DFT results

Formula, System, Method, Remark, Core-level C 1s binding-energy shift (relative to C bonded to 2 H and 2 C in gaseous Si(nPr)(OMe)3) [eV]
"dried non-crystalline SiO2 with strained, surface-exposed Si and free OH at an areal density of 1.4 nm⁻²", "C atom (bonded to 2 H and 2 C) of intact adsorbed Si(nPr)(OMe)3, coverage 0.69 × 10¹⁴ cm⁻²", PBEsol ΔSCF on r2SCAN+rVV10 geometries, "not checked against measurements; one small patch, and a learned potential made the glass; the surface is metastable, as it has a lower form", 0.65